{"formula": "Ru2Ni3CuAl6", "sg": "P4mm", "case": "neutral Ru-site vacancy (site 2 of 2), 48-atom cell, chemical potentials of the pure elements", "xc": "PET-MAD-S 1.6 (machine-learned potential)", "E_f [eV]": 1.43}
{"formula": "WPt5Zn4", "sg": "P4/mmm", "case": "(101)-oriented surface, t_film = 11.0 Å", "xc": "GGA-PBEsol", "work function φ [eV]": 4.72}
{"formula": "Pt2Zn3Sn2", "sg": "P63/mmc", "case": "neutral Pt-site vacancy (11-fold site), 42 atoms/cell", "xc": "r²SCAN", "average outward breathing displacement of the defect's nearest neighbours [Å]": -0.076, "largest displacement of a host atom [Å]": 0.210}
{"formula": "NaAuC2", "sg": "P4/mmm", "case": "(110)-oriented surface, t_film = 5.3 Å", "xc": "PBEsol+D3", "ionization potential (IP) [eV]": 5.69}
{"formula": "V2Te3", "case": "ultrathin sheet", "xc": "WC", "electronic density of states near the Fermi level (within about 0.4 eV) [states/eV per atom]": 0.683}
{"formula": "RbO2F2", "sg": "C2/m", "xc": "optB86b-vdW", "electronic density of states near the Fermi level (within about 0.2 eV) [states/eV per atom]": 0.863}
{"formula": "Ti3Mo2Si3", "sg": "Amm2", "case": "neutral Ti vacancy (8-fold site), 32-atom cell, from the pure elements", "xc": "HSE", "remark": "doubtful: it includes the strain energy of another functional's geometry", "E_f [eV]": 2.78}
{"formula": "BeCd2O3", "sg": "Cmc21", "case": "(110)-oriented surface, t_film = 15.0 Å", "xc": "r²SCAN", "theoretical energy band gap [eV]": 0.70}
{"formula": "LaIr", "sg": "P63/mmc", "case": "Ba on the La site, 1/16 substitution", "xc": "HSE", "substitution energy [eV]": 1.88}
{"formula": "Al2B2P3Sb", "sg": "R3m", "xc": "GGA-PBEsol", "electron band mass [m₀]": 0.36}
{"formula": "yttrium tribromide", "sg": "R-3", "case": "ultrathin sheet, 4L", "xc": "HSE06+D3(BJ)", "theoretical energy band gap [eV]": 5.09}
{"formula": "Ca2MgNi2", "sg": "Immm", "xc": "OFR2", "theoretical energy band gap [eV]": 0.00}
{"formula": "VNiGa2", "sg": "P4/mmm", "case": "(110)-oriented surface, t_film = 3.8 Å", "xc": "r²SCAN", "work function φ [eV]": 4.47}
{"formula": "Co2Cu2Al", "sg": "I4/mmm", "case": "(001) surface, 7.1 Å film", "xc": "GGA-PBEsol", "magnetic moment per atom [μ_B/atom]": 0.30}
{"formula": "Rb2NiCl5", "sg": "I4mm", "case": "K on the Rb site, 1/8 substitution", "xc": "r²SCAN", "unit-cell edge length a [Å]": 7.089, "length of lattice vector c [Å]": 9.320, "average distance from the dopant site to its 10 nearest neighbors [Å]": 3.416, "relative variation of the volume per atom [%]": -0.868}
{"formula": "Ti2Sn3S6Se4", "sg": "C2/m", "case": "ultrathin sheet, 1L", "xc": "TM", "work function φ [eV]": 5.96}